We ran r2SCAN+rVV10 on the etch step (*O)2SiF(OH) + HF(g) + HF(g) → (*O)SiF2(OH) + *OH + HF(g) (HF breaking the Si-O back bond, with a second HF as the proton's relay) on hydroxylated α-quartz SiO2(0001) with 9.7 geminal silanols per nm² (1.44 nm² surface cell) (remark: not checked against measurements) and found that its E_ads of both molecules together before reaction (negative if bound) is -1.19 eV, its ΔE_rxn (separated reactants → separated products) is -0.13 eV, its minimum ΔE_rxn over the sites sampled (separated reactants → separated products) is -0.40 eV and its E(adsorbed products) − E(separated reactants) is -0.70 eV.